First-principles data

Q: What does DFT (LDA) give for rhombohedral ditungsten nitride (W₂N) (R-3m, No. 166)?
A: The volume is 12 Å³/atom.

Q: What does DFT-PBE give for tetragonal Li₂PbSn (P4/mmm, No. 123) (uniaxial strain ε = -3% along [110])?
A: The volume is 21 Å³/atom.